First-principles data

| Crystal | Case | Theory | Remark | Energy of adsorption, negative when adsorption is favorable [eV] |
|---|---|---|---|---|
| AlEt3 adsorbed on amorphous SiO2 with 4.1 OH per nm² | molecular adsorption, coverage 0.69 nm⁻² | HSE06-D3//r2SCAN+rVV10 | the same calculation in r2SCAN+rVV10 missed its lab check; one small patch, and a learned potential made the glass; counts from the monomer, though the vapour can be largely dimers; the surface is metastable, as it has a lower form; at best metastable, as a reacted form is lower in r2SCAN+rVV10 | -1.23 |